Computed values

Within HSE06, a lanthanum–fluorine defect pair (La_Hf–F_O) in baddeleyite-type hafnium(IV) oxide (charge +1, spin 1/2, on the O site with 3 Hf at a mean 2.08 Å, about C1 symmetry, nucleus: Hf with 7 O at 2.03 to 2.23 Å, 3.11 Å from the atom with the most spin) (remark: the isotropic part lacks core polarization) is found to have a principal ¹⁷⁷Hf hyperfine value (smallest in size) of -7.03 MHz, a principal ¹⁷⁷Hf hyperfine value (middle in size) of -7.17 MHz and a principal ¹⁷⁷Hf hyperfine value (largest in size) of -8.11 MHz.